First-principles data

Q: What does DFT-r2SCAN give for Cu substituting for Si at the coincidence interface of tetragonal MoSi2(110) with β-Si3N4(0001) (substituting on the most compressed Si site, one solute atom per 0.53 nm², matched at 3:1 surface cells, rotated by 29.9°, Si3N4 strained by 3.1% and 2.8%) (remark: not checked against measurements; an idealized interface, with no sites tried inside the Si3N4)?
A: The segregation energy relative to a substitutional site in bulk MoSi2 (negative = favorable segregation) is 0.67 eV.

Task: estimate the DFT-PBEsol result for Al substituting for Mo at the coincidence interface of tetragonal MoSi2(110) with O-terminated α-quartz SiO2(0001) (one solute atom per 1.59 nm², matched at 9:7 surface cells, rotated by 19°, SiO2 strained by 4.4% and 4%) (remark: not checked against measurements; an idealized interface, with no sites tried inside the SiO2; the partner has distorted).
Answer: segregation energy at the most stable site, relative to a substitutional site in bulk MoSi2 (negative = favorable segregation) -4.41 eV

Task: estimate the DFT-r2SCAN result for MoSi2 (C11b), (103)[010] symmetric tilt GB, Al on Mo site (1 solute atom per 0.99 nm²) (remark: not checked against measurements).
Answer: segregation energy at the most stable site, relative to a substitutional site in bulk MoSi2 (negative = favorable segregation) -0.52 eV

Task: estimate the RPBE+D4 result for tetragonal MoSi2(110)/graphene-bilayer coincidence interface with B replacing Si (1 solute per 0.71 nm², 4:13 surface-cell coincidence, twist 13.9°, graphene strain 2.1% and 1.8%) (remark: not checked against measurements; an idealized interface, with no sites tried inside the graphene; the solute relaxes over 1 Å off that site).
Answer: segregation energy at the most stable site, relative to a substitutional site in bulk MoSi2 (negative = favorable segregation) 0.00 eV

Q: What does DFT-PBEsol give for Ti substituted for Si at the coincidence interface of tetragonal MoSi2(110) and the Si-terminated 3C-SiC(111) surface (solute coverage 1 atom per 0.71 nm², 4:9 coincidence cell, 0.1° rotation, SiC strained -2% and -2.3%) (remark: not checked against measurements; an idealized interface, with no sites tried inside the SiC)?
A: The segregation energy at the most stable site, relative to a substitutional site in bulk MoSi2 (negative = favorable segregation) is -2.06 eV.

Q: What does RPBE give for Cu substituting for Si at the coincidence interface of tetragonal MoSi2(110) with bcc Ta(110) (one solute atom per 1.06 nm², matched at 3:7 surface cells, rotated by 24.7°, Ta strained by 1.4% and -3.1%) (remark: not checked against measurements; an idealized interface, with no sites tried inside the Ta)?
A: The segregation energy at the most stable site, relative to a substitutional site in bulk MoSi2 (negative = favorable segregation) is -0.17 eV.